When a hafnium–vacancy defect pair (Hf<sub>La</sub>–V<sub>O</sub>) in hexagonal lanthanum oxide (charge -3, spin 1, on the O site with 4 La at a mean 2.39 Å, about Cs symmetry, nucleus: La with 7 O at 2.39 to 2.82 Å, 6.58 Å from the atom with the most spin) is calculated with r2SCAN on HSE06 geometries (remark: hardly checked against measurements for such a metal; the ground state is unsure; the orbital term is left out, and may be large; the isotropic part lacks core polarization), the isotropic ¹³⁹La hyperfine coupling a is 5.75 MHz and the axial ¹³⁹La hyperfine coupling b (A∥ = a + 2b) is -0.35 MHz.